Calculated properties

| compound | system | functional | remark | result |
|---|---|---|---|---|
| the reaction HN(CH3)2* → N(CH3)2* + H* on Cu(111) | - | RPBE//rev-vdW-DF2 | - | energy barrier for the surface reaction from the adsorbed initial state 1.68 eV; apparent activation barrier, referenced to the gas-phase reactant 1.62 eV |
| Ru(CH2CHCH2)(CH2CCH2)* → Ru(CH2CHCH2)* + CH2CCH2* on Ru(0001) | - | optB88-vdW//rev-vdW-DF2 | the same calculation in rev-vdW-DF2 missed its lab check | energy barrier for the surface reaction from the adsorbed initial state 0.28 eV |
| reaction Ti(N(CH3)2)(NH)* → Ti(N(CH3)2)N* + H* on N/Ti-terminated TiN(100) | - | r2SCAN+rVV10//rev-vdW-DF2 | the same calculation in rev-vdW-DF2 missed its lab check; the barrier may be too low, as DFT didn't follow the whole path | energy barrier for the surface reaction from the adsorbed initial state 1.01 eV |
| dissociation of adsorbed CNH2 into adsorbed CNH and H on the Ni/Si-terminated NiSi(111) surface | - | optB88-vdW//rev-vdW-DF2 | the same calculation in rev-vdW-DF2 missed its lab check | energy barrier for the surface reaction from the adsorbed initial state 0.80 eV |
| RhO(chd)* → RhO* + chd* on the Rh(111) surface | chd: 1,3-cyclohexadiene | RPBE//rev-vdW-DF2 | DFT didn't follow the whole path | energy barrier for the surface reaction from the adsorbed initial state 1.25 eV |
| Al(CH3)2F* → Al(CH3)2* + F* on Mo(111) | - | rev-vdW-DF2 | this method missed its lab check | energy barrier for the surface reaction from the adsorbed initial state 0.75 eV; apparent activation barrier, referenced to the gas-phase reactant -2.27 eV |
| SiCl3OCH3* dissociation to CH3O* + SiCl3* on TaSi2(10-12)-Si | - | rev-vdW-DF2 | this method missed its lab check; DFT didn't follow the whole path | energy barrier for the surface reaction from the adsorbed initial state 0.42 eV; apparent activation barrier, referenced to the gas-phase reactant -0.09 eV |
| splitting of surface-bound MoO(NH)(OH) into surface-bound Mo(NH)(OH) and one oxygen adatom on the (001) face of beta-Mo2N terminated by molybdenum and nitrogen | - | RPBE//rev-vdW-DF2 | - | energy barrier for the surface reaction from the adsorbed initial state 0.89 eV |
| reaction Mo((CH3)3CN)* → Mo* + (CH3)3CN* on Si-terminated tetragonal MoSi2(112) | - | RPBE//rev-vdW-DF2 | a much lower path may exist | energy barrier for the surface reaction from the adsorbed initial state 1.94 eV |
| scission of the bond between Al and N(CH3)2 in Al(N(CH3)2)2(acac)* giving Al(N(CH3)2)(acac)* + N(CH3)2* on the Al/Sc-terminated Al3Sc(111) slab | acac: acetylacetonate | rev-vdW-DF2 | this method missed its lab check | energy barrier for the surface reaction from the adsorbed initial state 0.87 eV; apparent activation barrier, referenced to the gas-phase reactant -1.16 eV |
| dissociation of adsorbed SiBr2I into SiBr2* and I* on Si-terminated t-WSi2(112) (tetragonal) | - | rev-vdW-DF2 | this method missed its lab check | energy barrier for the surface reaction from the adsorbed initial state 0.07 eV |
| I loss from SiI2N(CH3)2* to give SiIN(CH3)2* and I* on Si-terminated C49-TiSi2(021) (a axis shortest, b axis longest) | - | rev-vdW-DF2 | this method missed its lab check | energy barrier for the surface reaction from the adsorbed initial state 0.21 eV |
| C2H5 transfer from adsorbed Al(Me-amd)(C2H5) to the Al/Rh-terminated RhAl(110) surface to form adsorbed Al(Me-amd) | Me-amd: N,N'-dimethylacetamidinate | r2SCAN+rVV10//rev-vdW-DF2 | the same calculation in rev-vdW-DF2 missed its lab check | energy barrier for the surface reaction from the adsorbed initial state 0.58 eV |
| cleavage of hydrogen from surface-bound CH4, with CH3 and H both staying adsorbed, on CoSi2(111) terminated by silicon | - | rev-vdW-DF2 | this method missed its lab check; the barrier may be too low, as DFT didn't follow the whole path | energy barrier for the surface reaction from the adsorbed initial state 1.27 eV; apparent activation barrier, referenced to the gas-phase reactant 1.15 eV |
| the reaction COOH* → CO* + OH* on Ru/Si-terminated CsCl-type RuSi(110) | - | r2SCAN+rVV10//rev-vdW-DF2 | the same calculation in rev-vdW-DF2 missed its lab check | energy barrier for the surface reaction from the adsorbed initial state 0.37 eV |
| H2O* → OH* + H* on Ir(211) | - | r2SCAN+rVV10//rev-vdW-DF2 | the same calculation in rev-vdW-DF2 missed its lab check | energy barrier for the surface reaction from the adsorbed initial state 0.68 eV; apparent activation barrier, referenced to the gas-phase reactant -0.21 eV |
| CH3C(CH2)NCCH2* dissociation to CH3C(CH2)N* + CH2C* on NiSi2(111)-Si | - | r2SCAN+rVV10//rev-vdW-DF2 | the same calculation in rev-vdW-DF2 missed its lab check | energy barrier for the surface reaction from the adsorbed initial state 1.17 eV; apparent activation barrier, referenced to the gas-phase reactant -1.59 eV |
| reaction Rh(cyclo[CCHCHCHCH])* → Rh* + cyclo[CCHCHCHCH]* on Si-terminated MnP-type RhSi(011) (axes b < a < c) | - | optB88-vdW//rev-vdW-DF2 | the same calculation in rev-vdW-DF2 missed its lab check; the saddle has no imaginary mode on a rigid slab | energy barrier for the surface reaction from the adsorbed initial state 1.58 eV |
| CH3C(CH)CH(a) → CH3CCH(a) + CH(a), IrAl(110), Al/Ir termination | - | r2SCAN+rVV10//rev-vdW-DF2 | the same calculation in rev-vdW-DF2 missed its lab check | energy barrier for the surface reaction from the adsorbed initial state 1.20 eV |
| the reaction AlCpCl* → AlCl* + (Cp)* on Al-terminated Al3Ta(110) | - | rev-vdW-DF2 | this method missed its lab check | energy barrier for the surface reaction from the adsorbed initial state 0.74 eV |
| detachment of CH2CHCH2 from surface-bound Al(CH2CHCH2), with both CH2CHCH2 and Al staying adsorbed, on Al/Ni-terminated NiAl(110) | - | rev-vdW-DF2 | this method missed its lab check; the saddle has no imaginary mode on a rigid slab | energy barrier for the surface reaction from the adsorbed initial state 1.14 eV |
| the reaction cyclo[CH(O)CH2CH2CHCHCH]* → chd* + O* on W(110) | chd: 1,3-cyclohexadiene | rev-vdW-DF2 | this method missed its lab check | energy barrier for the surface reaction from the adsorbed initial state 0.28 eV |
| the reaction Al(EtCp)Cl* → AlCl* + (EtCp)* on Al/Co-terminated CoAl(110) | - | rev-vdW-DF2 | this method missed its lab check | energy barrier for the surface reaction from the adsorbed initial state 0.54 eV |
| SiH2I* ⟶ SiHI* + H* at the Si-terminated (011) facet of IrSi (lattice constants b < a < c) | - | optB88-vdW//rev-vdW-DF2 | the same calculation in rev-vdW-DF2 missed its lab check | energy barrier for the surface reaction from the adsorbed initial state 0.22 eV |